Computed values

## double perovskite Ba2ScTaO6, Sc-site vacancy
r²SCAN with HSE06 band edges results
no. of unpaired e⁻ (charge +3): 0.00
no. of unpaired e⁻ (charge +2): 1
no. of unpaired e⁻ (charge +1): 0.00
no. of unpaired e⁻ (charge -3): 0.00

## monoclinic Sr3W2O9 (space group C2/c), C-on-O substitution, site 8f at 0.24 0.43 0.26
r²SCAN with HSE06 band edges results
no. of unpaired e⁻ (charge +4): 0.00
no. of unpaired e⁻ (charge +2): 0.00
no. of unpaired e⁻ (charge +1): 1
no. of unpaired e⁻ (charge 0): 0.00
no. of unpaired e⁻ (charge -2): 0.00